Simulation summary

GW (G0W0 from HSE06) gives orthorhombic carbon ditelluride in #60 (under 1 GPa pressure) a computed minimum direct band gap of 1.592 eV.